Sr replacing La complexed with a vacancy on the O sublattice in hexagonal La₂O₃ (charge 0, spin 1/2, on the O site with 6 La at a mean 2.73 Å, about Cs symmetry, nucleus: La with 6 O at 2.30 to 2.76 Å, 3.93 Å from the atom with the most spin, mean of 2 alike) was studied in DD-PBE0 on HSE06 geometries (remark: the isotropic part lacks core polarization), where its isotropic ¹³⁹La hyperfine coupling a equals 146 MHz and its axial ¹³⁹La hyperfine coupling b (A∥ = a + 2b) equals 22.4 MHz.